First-principles data

crystal  symmetry  functional  result
CuSi2N3  Cmc21  r²SCAN+rVV10  density 4.56 g/cm^3; energy above the lowest-energy combination of other phases 126 meV per atom; cohesive energy 5.61 eV/atom
Zr6Pd16Al7  Fm-3m, No. 225  LDA  density 9.05 g/cm^3; energy above the lowest-energy combination of other phases -1 meV per atom; DOS(E_F) 0.51 per eV per atom
LiCuNi2V2O8  C2/m, No. 12  r²SCAN+rVV10  density 4.78 g/cm^3; energy above the lowest-energy combination of other phases 26 meV per atom; cohesive energy 5.43 eV/atom
Fe8AuAl  P4/mmm, No. 123  r2SCAN  density 8.86 g/cm^3; energy above the lowest-energy combination of other phases 32 meV per atom; cohesive energy 4.49 eV/atom; DOS(E_F) 0.51 per eV per atom